DFT results

| crystal | system | theory | remark | result |
|---|---|---|---|---|
| isolated slab with 6 metal-atom layers built from bulk P42/nmc Hf0.5Zr0.5O2 in the (110) orientation | indexed with a = 3.6 Å, b = 3.6 Å, c = 5.2 Å, alternating Hf/Zr layers, coverage of 1 NH3 per 26 Å² surface cell on each side | r²SCAN+rVV10 | not checked against measurements; it may have no barrier to the lower form; only metastable | change from the bulk in the spacing between cation layers 1 and 2 (counted from the surface, mean of both faces) 1.5 %; change from the bulk in the spacing between cation layers 2 and 3 (counted from the surface, mean of both faces) -1.1 %; change from the bulk in the spacing between cation layers 3 and 4 (counted from the surface, mean of both faces) 2.5 % |
| slab model of the orthorhombic Pbcn ZrO2 (100) surface (free-standing, 5 cation layers) | pristine surface, indexed using lattice parameters 5.0, 5.6 and 5.2 Å | r²SCAN+rVV10 | this method missed its lab check; the Pbcn crystal isn't quite a minimum; it may have no barrier to the lower form; only metastable | change from the bulk in the spacing between cation layers 1 and 2 (counted from the surface, mean of both faces) -10.4 %; change from the bulk in the spacing between cation layers 2 and 3 (counted from the surface, mean of both faces) 2.9 % |
| isolated slab with 8 metal-atom layers built from bulk P42/nmc HfO2 in the (112) orientation | planes indexed using lattice constants 3.6, 3.6, 5.2 Å, after adsorption of 3 NH3 on each face of the 36 Å² cell | r²SCAN+rVV10 | not checked against measurements; the film left that phase as it relaxed, and what it became depends on the search | change from the bulk in the spacing between cation layers 1 and 2 (counted from the surface, mean of both faces) -17.7 %; change from the bulk in the spacing between cation layers 2 and 3 (counted from the surface, mean of both faces) 16.2 %; change from the bulk in the spacing between cation layers 3 and 4 (counted from the surface, mean of both faces) -14.0 %; change from the bulk in the spacing between cation layers 4 and 5 (counted from the surface, mean of both faces) 14.6 % |